Calculated properties

Calculations on Ba2HoTaO6 (I4/m) with r2SCAN meta-GGA yield an E_f of -3.50 eV per atom.